Simulation summary

[r²SCAN] HfC in Fm-3m, dissolved Ru, rich limits set by the pure elements or spontaneous vacancies, ignoring other compounds (remark: this method missed its lab check; this route is in doubt): Hf-rich equilibrium activation enthalpy of diffusion via V_Hf, with its most stable site as the zero of energy = 11.73 eV, equilibrium activation energy Q for diffusion via Hf vacancies in the C-rich limit, measured from its lowest-energy site = 10.29 eV